DFT results

| crystal | symmetry | system | theory | remark | harmonic mean of the directional hole effective masses [m0] |
|---|---|---|---|---|---|
| Sc2PbS4 (scandium lead sulfide) | #62 | - | GGA-PBEsol | doubtful | 0.639 |
| InGa2AlO6 (indium gallium aluminum oxide) | #146 | -2.25% [1-100] uniaxial strain, lateral dimensions fixed | DFT-LDA | doubtful | 1.418 |